Relaxed structures from a DFT study of the aqueous oxidation of the Ge-Si bond of GeH2(SiH3)-SiH3 (a cluster model of SiGe) by H2O2; 1 further explicit water

They can include metastable forms and fragments. Learned potentials proposed many of the starting structures.

The reactants' complex (1 Ge, 12 H, 3 O and 2 Si atoms, singlet), relaxed in B3LYP-D4 in a continuum of water:
18
pbc="F F F"
Si -1.116 -1.21 1.599
Ge 0.383 -1.725 -0.192
Si -0.291 -0.745 -2.265
O 2.446 1.532 0.557
O 1.425 1.585 1.571
O -0.615 2.685 0.179
H -1.6 0.19 1.501
H -0.452 -1.395 2.916
H -2.294 -2.115 1.532
H 1.812 -1.245 0.155
H 0.47 -3.259 -0.355
H -1.675 -1.169 -2.604
H -0.265 0.738 -2.166
H 0.615 -1.16 -3.368
H 2.39 0.609 0.246
H 0.657 1.981 1.074
H -0.469 2.517 -0.767
H -1.422 2.187 0.387

The products' complex (1 Ge, 12 H, 3 O and 2 Si atoms, singlet), relaxed in B3LYP-D4 in a continuum of water:
18
pbc="F F F"
Si 1.378 1.896 -0.406
Ge 1.151 -0.456 -0.78
Si -1.778 -1.191 -1.803
O -1.397 -0.163 1.918
O -0.661 -0.784 -0.661
O 1.134 -0.028 3.078
H 0.531 2.288 0.746
H 2.798 2.224 -0.121
H 0.934 2.627 -1.619
H 1.558 -0.936 -2.188
H 1.761 -1.362 0.303
H -3.092 -1.291 -1.124
H -1.44 -2.493 -2.433
H -1.847 -0.157 -2.869
H -1.786 0.725 1.89
H -1.201 -0.379 0.976
H 0.24 -0.069 2.663
H 1.716 -0.451 2.43

An intermediate (1 Ge, 12 H, 3 O and 2 Si atoms, singlet), relaxed in B3LYP-D4 in a continuum of water:
18
pbc="F F F"
Si -1.881 -0.334 -1.376
Ge -0.7 -1.351 0.441
Si -0.269 0.188 2.239
O 1.186 1.525 0.043
O 1.459 0.811 1.298
O 2.128 0.079 -1.704
H -3.126 0.317 -0.883
H -2.275 -1.32 -2.421
H -1.054 0.713 -2.032
H -1.567 -2.546 0.918
H 0.584 -1.986 -0.157
H -0.744 1.587 2.036
H -1.445 -0.277 3.113
H 0.82 -0.128 3.218
H 1.608 0.911 -0.756
H 1.695 2.357 0.103
H 1.834 -0.828 -1.502
H 1.749 0.284 -2.576
